crystal & space group & system & method & remark & result & measured \\
\hline
layered LiFeO2 & R-3m & element: Fe & PBEsol+U+V & - & average Hubbard interaction ⟨U⟩ by the linear-response (LR) method 5.54 eV; mean linear-response V (metal–ligand) 0.84 eV; d-state share of the valence band edge calculated with PBEsol+U+V 14 % & - \\
triclinic RuAlCaBaO₆ & P1 & - & r2SCAN & - & mean atomic volume 11.6 Å³ per atom & - \\
hexagonal Sn₂Zn₂SrBa & P6̄m2 & - & r2SCAN & - & mean atomic volume 30.1 Å³ per atom & - \\
rhombohedral Rh₇La₂ & R3̄m & - & r2SCAN & - & magnetization M 0.00 μ_B/atom & - \\
orthorhombic rubidium peroxide (Rb₂O₂) & Immm & - & r2SCAN & - & crystal density 3.81 g/cm3; energy relative to the most stable decomposition products -93 meV atom⁻¹; cohesive energy 2.92 eV per atom & density 3.8 g/cm³ (orthorhombic, 298 K) \\
tetragonal lutetium oxyfluoride (LuOF) & P4/nmm & - & HSE06+D3 & - & ΔE_f -4.01 eV per atom & - \\
Cs2HfF6 & Fm-3m & - & an optimally tuned hybrid (PBE-based) & - & SR exact-exchange weight from optimal tuning 42.8 %; spread of the Wannier function used for tuning 1.37 Å² & - \\
rhombohedral P₄ON₆ & R3m & - & the learned potential PET-MAD, at its own relaxed structure and not DFT's & - & MLIP-relaxed volume 9.26 Å³ per atom; energy above competing phases from a machine-learned potential 391 meV atom⁻¹ & - \\
rhombohedral PtZnF₆ & R3̄ & - & r2SCAN & - & crystal density 6.32 g/cm3; energy relative to the most stable decomposition products -85 meV atom⁻¹; cohesive energy 3.51 eV per atom & density 6.31 g/cm³ (LiSbF6 type, powder) \\
orthorhombic TaRbB₂O₆ & Pmn2₁ & - & PBE & - & crystal density 4.37 g/cm3; cohesive energy 6.60 eV per atom & - \\
orthorhombic Al₂B₂P₂O₁₁ & Imm2 & - & PBE & - & calculated band gap E_g 5.65 eV & - \\
monoclinic PmCl₂F & C2/c & - & HSE06 & 4f levels left out & calculated minimum vertical gap between the valence and conduction bands 6.31 eV & - \\
orthorhombic Zn₂CuCs₂Se₄ & Ibam & - & r2SCAN+rVV10 & - & ΔE_f -0.92 eV per atom & - \\
orthorhombic CuCaN & Pmmm & - & r2SCAN & - & magnetization M 0.00 μ_B/atom & - \\
monoclinic BeZnSi₂O₆ & C2 & temperature: 1200 & PET-MAD corrected by r2SCAN & - & mean CLTE, 300 K to 1200 K (MD, DFT-corrected potential) 1.5 ppm/K; max-to-min spread Δα of the lattice-parameter expansion coefficients between 300 and 1200 K in MD simulations using a DFT-corrected interatomic potential 7.8 ppm/K; unsigned secant linear expansion coefficient α from 300 K to 1200 K 1.5 ppm/K & - \\
tetragonal GaBP₂O₈ & I4̄ & - & r2SCAN & - & crystal density 3.00 g/cm3; energy relative to the most stable decomposition products 15 meV atom⁻¹; cohesive energy 5.59 eV per atom & - \\